Computed values

Within r2SCAN+rVV10, LaOs4B4 (space group P42/n) is found to have an energy of formation of -0.42 eV per atom.

CeMg2Si2 (space group P4/mmm) was studied in r²SCAN, where its energy of formation equals -0.48 eV per atom.

Within HSE, Na7Lu8AgS16 (space group R-3m) (non-spin-polarized) is found to have an energy of formation of -1.94 eV per atom.

Ba2CuO2Cl (space group R-3m) was studied in r2SCAN+rVV10, where its energy of formation equals -2.38 eV per atom.

Within r²SCAN, Ca15CoS16 (space group I4/mmm) is found to have an energy of formation of -2.29 eV per atom.

Zn16NS15 (space group I-43m) (no spin) was studied in r²SCAN, where its energy of formation equals -0.87 eV per atom.

Si31Bi (space group I-43m) was studied in r²SCAN, where its energy of formation equals 0.05 eV per atom.

Within r²SCAN, Ca15CuS16 (space group I4/mmm) is found to have an energy of formation of -2.27 eV per atom.

Within r²SCAN, Zn16AsS15 (space group I-43m) is found to have an energy of formation of -0.89 eV per atom.

orthorhombic osmium diboride (space group Pmmn) was studied in r2SCAN+rVV10, where its energy of formation equals -0.23 eV per atom.

Zn16S15F (space group I-43m) was studied in r²SCAN, where its energy of formation equals -0.97 eV per atom.